DFT results

Q: What does r2SCAN give for Sc3Se4 (space group Cmmm)?
A: The electron-phonon resistivity at 300 K along the direction of highest conductivity is 26.78 uOhm cm.